DFT results

AlB5N4Sb2 (Cm) was studied in PET-OMAD-S (machine-learned potential), where its formation energy equals -0.35 eV per atom.